compound & symmetry & system & theory & ⟨v$_F$⟩ [×10⁵ m/s] \\
\hline
Rh$_2$KP$_2$ & I4/mmm & r2SCAN structure & r2SCAN with spin–orbit coupling & 6.03 \\
PbPt2O4 & P-1 & r2SCAN structure, axes a < b < c & LAK & 4.31 \\